DFT results

reidite (ZrSiO4) (I41/a), at 300 K / DFT (r2SCAN) / phonon thermal conductivity along the a axis 18 W/(m K) / κL along b 18 W/(m K) / κL,c 12 W/(m K) [lab value: ZrSiO4 (zircon, I41/amd): thermal conductivity = 0.0401 W/(cm K), or 4.01 W/(m K) (single crystal, in the basal plane, 318.7 K, natural crystal with some impurity), thermal conductivity = 4.8 W/(m K) (along c, 298 K)]
KZn4SbO7 (P63mc), at 300 K / DFT (r2SCAN) / lattice thermal conductivity 4.7 W/(m K) / phonon thermal conductivity of the isotopically pure crystal 4.7 W/(m K) / lattice thermal conductivity of a polycrystal with 100 nm grains 3.4 W/(m K) / lattice thermal diffusivity 1.8 mm²/s / ρc_v 2.63 MJ/(m³ K) / anharmonic linewidth/frequency (heat-capacity-weighted, %) 2.2
lanthanum tantalum nitride (LaTaN3) (Cm), 600 K / DFT (r2SCAN) / phonon thermal conductivity along the a axis 3.0 W/(m K) / κL along b 5.2 W/(m K) / κL,c 2.7 W/(m K)
titanium tin oxide (TiSn2O6) (P42/mnm), 300 K / DFT (r2SCAN) / phonon thermal conductivity along the a axis 18 W/(m K) / κL along b 18 W/(m K) / κL,c 21 W/(m K)
strontium manganese arsenide (Sr2MnAs2) (Ibam), 300 K / r2SCAN+rVV10 / phonon thermal conductivity along the a axis 2.5 W/(m K) / κL along b 2.2 W/(m K) / κL,c 3.7 W/(m K)
shandite Co3InSnS2, 600 K / DFT (r2SCAN) / lattice thermal conductivity 2.6 W/(m K) / phonon thermal conductivity of the isotopically pure crystal 2.6 W/(m K) / lattice thermal conductivity of a polycrystal with 100 nm grains 2.2 W/(m K) / lattice thermal diffusivity 0.99 mm²/s / ρc_v 2.62 MJ/(m³ K) / anharmonic linewidth/frequency (heat-capacity-weighted, %) 3.8
Pr(SO4)(OH) (P21/c), 300 K / DFT (r2SCAN) / phonon thermal conductivity along the a axis 2.7 W/(m K) / κL along b 2.0 W/(m K) / κL,c 2.2 W/(m K)
calcium aluminum nitride (Ca3AlN3) (Cmce), 300 K / DFT (r2SCAN) / phonon thermal conductivity along the a axis 3.5 W/(m K) / κL along b 5.3 W/(m K) / κL,c 4.5 W/(m K)
monoclinic MnSb2S4 (C2/m), at 300 K / r2SCAN+rVV10 / κL along b 3.6 W/(m K)
chromium rhenium oxide (Cr2ReO6) (P42/mnm), 300 K / r2SCAN+U / phonon thermal conductivity along the a axis 36 W/(m K) / κL along b 36 W/(m K) / κL,c 44 W/(m K)
indium iridium oxide (InIrO4) (P21/c), 300 K / DFT (r2SCAN) / phonon thermal conductivity along the a axis 15 W/(m K) / κL along b 15 W/(m K) / κL,c 18 W/(m K)
rubidium silver selenide (RbAgSe4) (P212121), 300 K / r2SCAN+rVV10 / phonon thermal conductivity along the a axis 0.51 W/(m K) / κL along b 0.33 W/(m K) / κL,c 0.35 W/(m K)
Na2MnSiO4 (Pc), 300 K / r2SCAN+U / lattice thermal conductivity 4.7 W/(m K) / phonon thermal conductivity of the isotopically pure crystal 4.7 W/(m K) / lattice thermal conductivity of a polycrystal with 100 nm grains 3.2 W/(m K) / lattice thermal diffusivity 2.0 mm²/s / ρc_v 2.37 MJ/(m³ K) / anharmonic linewidth/frequency (heat-capacity-weighted, %) 2.7
magnesium zinc selenide (Mg3ZnSe4) (P-43m), 600 K / r2SCAN+rVV10 / lattice thermal conductivity 6.8 W/(m K) / phonon thermal conductivity of the isotopically pure crystal 6.9 W/(m K) / lattice thermal conductivity of a polycrystal with 100 nm grains 4.1 W/(m K) / lattice thermal diffusivity 4.2 mm²/s / ρc_v 1.62 MJ/(m³ K) / anharmonic linewidth/frequency (heat-capacity-weighted, %) 2.2
silver indium gallium selenide (Ag3InGa2Se6) (I-4), 300 K / r2SCAN+rVV10 / lattice thermal conductivity 0.47 W/(m K) / phonon thermal conductivity of the isotopically pure crystal 0.47 W/(m K) / lattice thermal conductivity of a polycrystal with 100 nm grains 0.45 W/(m K) / lattice thermal diffusivity 0.30 mm²/s / ρc_v 1.55 MJ/(m³ K) / anharmonic linewidth/frequency (heat-capacity-weighted, %) 6.7
Rb2SiAs2 (Ibam), 600 K / r2SCAN+rVV10 / phonon thermal conductivity along the a axis 0.51 W/(m K) / κL along b 0.44 W/(m K) / κL,c 1.3 W/(m K)
CrMoSe4 (P-6m2), at 300 K / r2SCAN+rVV10 (remark: metallic, and in good metals electrons carry most of the heat; the lattice part leaves out scattering by electrons, so may be too high) / lattice thermal conductivity 27 W/(m K) / phonon thermal conductivity of the isotopically pure crystal 29 W/(m K) / lattice thermal conductivity of a polycrystal with 100 nm grains 13 W/(m K) / lattice thermal diffusivity 15 mm²/s / ρc_v 1.85 MJ/(m³ K) / anharmonic linewidth/frequency (heat-capacity-weighted, %) 0.54
filled skutterudite ThRu4P12, 300 K / DFT (r2SCAN) / lattice thermal conductivity 11 W/(m K) / phonon thermal conductivity of the isotopically pure crystal 12 W/(m K) / lattice thermal conductivity of a polycrystal with 100 nm grains 7.6 W/(m K) / lattice thermal diffusivity 5.1 mm²/s / ρc_v 2.25 MJ/(m³ K) / anharmonic linewidth/frequency (heat-capacity-weighted, %) 0.37
Ba2HOBr (P3m1), 600 K / r2SCAN+rVV10 / phonon thermal conductivity along the a axis 2.1 W/(m K) / κL along b 2.1 W/(m K) / κL,c 1.5 W/(m K)
cesium copper sulfide (CsCuS4) (P212121), 300 K / r2SCAN+rVV10 / lattice thermal conductivity 0.78 W/(m K) / phonon thermal conductivity of the isotopically pure crystal 0.79 W/(m K) / lattice thermal conductivity of a polycrystal with 100 nm grains 0.68 W/(m K) / lattice thermal diffusivity 0.53 mm²/s / ρc_v 1.48 MJ/(m³ K) / anharmonic linewidth/frequency (heat-capacity-weighted, %) 4.0
strontium copper oxide (SrCu2O3) (Cmmm), 600 K / DFT (r2SCAN) / phonon thermal conductivity along the a axis 5.7 W/(m K) / κL along b 4.2 W/(m K) / κL,c 2.0 W/(m K)
molybdenum iron germanide (MoFeGe) (F-43m), 300 K / DFT (r2SCAN) / lattice thermal conductivity 34 W/(m K) / phonon thermal conductivity of the isotopically pure crystal 39 W/(m K) / lattice thermal conductivity of a polycrystal with 100 nm grains 20 W/(m K) / lattice thermal diffusivity 13 mm²/s / ρc_v 2.57 MJ/(m³ K) / anharmonic linewidth/frequency (heat-capacity-weighted, %) 0.45
barium gallium niobium oxide (Ba2GaNbO6) (Fm-3m), 600 K / DFT (r2SCAN) / lattice thermal conductivity 3.8 W/(m K) / phonon thermal conductivity of the isotopically pure crystal 3.8 W/(m K) / lattice thermal conductivity of a polycrystal with 100 nm grains 3.1 W/(m K) / lattice thermal diffusivity 1.3 mm²/s / ρc_v 2.98 MJ/(m³ K) / anharmonic linewidth/frequency (heat-capacity-weighted, %) 5.8
Zn3GaCr8S16 (R3m), at 300 K / DFT (r2SCAN) (remark: metallic, and in good metals electrons carry most of the heat; the lattice part leaves out scattering by electrons, so may be too high) / lattice thermal conductivity 17 W/(m K) / phonon thermal conductivity of the isotopically pure crystal 18 W/(m K) / lattice thermal conductivity of a polycrystal with 100 nm grains 7.2 W/(m K) / lattice thermal diffusivity 8.5 mm²/s / ρc_v 2.04 MJ/(m³ K) / anharmonic linewidth/frequency (heat-capacity-weighted, %) 0.66